First-principles data

Crystal  Case  Theory  Remark  Result
isolated neutral Sr–Tl atom pair  lowest electronic state found, relative to the separate atoms  scalar-relativistic MP2  not checked against measurements; lacks spin-orbit coupling, which matters here  potential energy of interaction with the atoms 3 Å apart 0.085 eV
dissociative attachment (e + Zn(NCO) → NCO⁻ + Zn, gas phase)  -  PBE0-D3(BJ)//ωB97X-D3(BJ)  not checked against measurements  thermochemical onset at 0 K -1.42 eV
gas-phase reaction W(CO)5(N2) → W(CO)5 + N2  -  a collision-limit estimate on CCSD(T)//PBE0-D3(BJ)  not checked against measurements  upper limit of log10 k∞ (k∞ in s⁻¹) at 200 °C 7.2; upper limit of log10 k∞ (k∞ in s⁻¹) at 300 °C 9.0; upper limit of log10 k∞ (k∞ in s⁻¹) at 400 °C 10.2
amorphous InGaZnO4  O atom (neighbours Ga at 1.93 Å (which has 4 O), Zn at 2.04 Å (4 O), In at 2.07 Å (5 O), In at 2.45 Å (3 O); 3.47 Å from the defect) at an O vacancy holding one H (charge -1; as H on metal; the missing O was bonded to 1 Ga and 2 Zn; nearest metals Ga at 1.8 Å, Zn at 2.1 Å, In at 2.5 Å, Zn at 3.0 Å and Zn at 3.4 Å)  LAK on r²SCAN geometries  such values missed their lab check; a learned potential made the glass; metals trap two of the electrons, and in HSE06 such forms are almost never as stable as charge +1; includes a lasting rearrangement of the glass  nuclear quadrupole coupling constant C_Q of ¹⁷O -1.97 MHz; η<sub>Q</sub> 0.69